Within r2SCAN, BeCdGe2P4 [I-4] is found to have an elastic modulus c16 of 0.7 GPa.

Within r2SCAN, SnNb6Ta [No. 200] is found to have an elastic modulus c11 of 290 GPa, an elastic modulus c12 of 122 GPa and an elastic modulus c44 of 75.7 GPa.

silver tetraiodozincate (Ag2ZnI4) [No. 31] was studied in r2SCAN+rVV10, where its elastic modulus c44 equals 5.9 GPa, its elastic modulus c55 equals 5.7 GPa and its elastic modulus c66 equals 5.2 GPa.

Within r2SCAN+rVV10, C12H32Se2Si4 [P-1] is found to have an elastic modulus c44 of 7.1 GPa, an elastic modulus c55 of 2.0 GPa, an elastic modulus c66 of 4.6 GPa, an elastic modulus c14 of -0.5 GPa, an elastic modulus c15 of -0.7 GPa and an elastic modulus c16 of 1.3 GPa.

Ga2PtSr [No. 63] was studied in r2SCAN, where its elastic modulus c44 equals 38.8 GPa, its elastic modulus c55 equals 19.8 GPa and its elastic modulus c66 equals 33.5 GPa.

Within r2SCAN, Pt7Fe3 [No. 12] is found to have an elastic modulus c46 of 1.9 GPa.

La5InS8 [I-4] was studied in r2SCAN, where its elastic modulus c16 equals 8.2 GPa.

SrAg2InSe4 [I-42m] was studied in r2SCAN+rVV10, where its elastic modulus c11 equals 104 GPa, its elastic modulus c12 equals 58.8 GPa, its elastic modulus c13 equals 23.8 GPa, its elastic modulus c33 equals 61.5 GPa, its elastic modulus c44 equals 13.7 GPa and its elastic modulus c66 equals 22.9 GPa.

Al4La5Br4 [No. 140] was studied in r2SCAN+rVV10, where its elastic modulus c11 equals 122 GPa, its elastic modulus c12 equals 31.2 GPa, its elastic modulus c13 equals 25.1 GPa, its elastic modulus c33 equals 83.6 GPa, its elastic modulus c44 equals 26.6 GPa and its elastic modulus c66 equals 35.8 GPa.

Within r2SCAN, Zr6SiAs2 [No. 189] is found to have an elastic modulus c11 of 234 GPa, an elastic modulus c12 of 97.8 GPa, an elastic modulus c13 of 80.2 GPa, an elastic modulus c33 of 219 GPa and an elastic modulus c44 of 83.6 GPa.

Within r2SCAN, Zr2Ba5N6 [No. 2] is found to have an elastic modulus c11 of 105 GPa, an elastic modulus c12 of 38.7 GPa, an elastic modulus c13 of 40.2 GPa, an elastic modulus c22 of 114 GPa, an elastic modulus c23 of 39.5 GPa and an elastic modulus c33 of 87.5 GPa.

Within r2SCAN, Nb6P2N [No. 12] is found to have an elastic modulus c44 of 123 GPa, an elastic modulus c55 of 122 GPa, an elastic modulus c66 of 139 GPa, an elastic modulus c15 of 3.8 GPa, an elastic modulus c25 of 6.5 GPa and an elastic modulus c35 of -10.7 GPa.

Within r2SCAN, Zr5Ga [Cmmm] is found to have an elastic modulus c44 of 38.6 GPa, an elastic modulus c55 of 65.4 GPa and an elastic modulus c66 of 40.2 GPa.

gallium (Ga) [No. 63] was studied in r2SCAN, where its elastic modulus c44 equals 35.6 GPa, its elastic modulus c55 equals 6.1 GPa and its elastic modulus c66 equals 42.0 GPa.

Within r2SCAN, Au3Pt2Sc3 [No. 189] is found to have an elastic modulus c11 of 211 GPa, an elastic modulus c12 of 120 GPa, an elastic modulus c13 of 96.6 GPa, an elastic modulus c33 of 143 GPa and an elastic modulus c44 of 51.8 GPa.

Within r2SCAN+rVV10, Rb2Te5 [No. 12] is found to have an elastic modulus c44 of 6.7 GPa, an elastic modulus c55 of 13.9 GPa, an elastic modulus c66 of 14.3 GPa, an elastic modulus c15 of -5.1 GPa, an elastic modulus c25 of -5.4 GPa and an elastic modulus c35 of 4.3 GPa.